DFT results

We ran PET-OMAD-S (machine-learned potential) on C5 Hf3 In2 N1 Y1 (P1) (remark: without LO-TO splitting) and found that its highest zone-center phonon is 650 cm-1. When Hf1 In1 Pd2 (P4/mmm) (uniaxially strained by +1.5% along [100], zero transverse strain) is calculated with PET-OMat-S (machine-learned potential) (remark: without LO-TO splitting), the highest zone-center phonon is 147 cm-1. We ran PBEsol on C1 Mn2 Ru1 Zn1 (P4/mmm) (remark: not the ground state; without LO-TO splitting) and found that its highest zone-center phonon is 706 cm-1. We ran rVV10 on C10H8As3O6Nb (C2) (remark: without LO-TO splitting) and found that its highest zone-center phonon is 3104 cm-1.